With r²SCAN, we obtain for a single Si vacancy at the Si-terminated IrSi(011) surface (MnP type) (most stable bulk-truncated termination) (remark: this method missed its lab check on pure metals' adatoms; the perfect crystal would probably distort at 0 K; a lower path may exist; the crystal distorts easily, so it may depend on the cell; may not be converged with the cell's size) an activation energy of diffusion, formation plus migration (along [100], stoichiometric crystal at 300 °C) of 3.75 eV.
Calculations on fcc-Ir(001)/C/fcc-Ir(001) with an interfacial C areal density of 6.8 nm⁻² (bottom-to-top order, close-packed directions parallel) with PBEsol + Landauer transport (remark: the same calculation in r2SCAN missed its lab check on sharp joins of pure metals; an idealized interface) yield a specific resistance of 0.263 fΩ m², a mean electron reflection probability of 34.9 % and a Landauer conductance per area of 1.328 ×10¹⁵ S/m².
Calculations on Sn-doped monoclinic HfO2 (P21/c) with 6.25% of cation sites doped and uncompensated O vacancies on 1.56% of O sites (unstressed, disorder represented by a single Hf30Sn2O63 quasirandom cell) with HSE06 (remark: not checked against measurements) yield a mean static permittivity (at fixed strain) of 17.7, a mean optical permittivity of 4.36, a lowest principal static permittivity (at fixed strain) of 14.9, a middle principal static permittivity (at fixed strain) of 18.2 and a highest principal static permittivity (at fixed strain) of 20.0.
Calculations on AlH2Cp adsorbed on Al-terminated Al3Ti(110) with optB88-vdW//rev-vdW-DF2 (remark: the same calculation in rev-vdW-DF2 missed its lab check on binding energies) yield a harmonic free energy of adsorption at 10 Pa (200 °C) of -0.80 eV, a harmonic free energy of adsorption at 10 Pa (300 °C) of -0.51 eV and a harmonic free energy of adsorption at 10 Pa (400 °C) of -0.24 eV.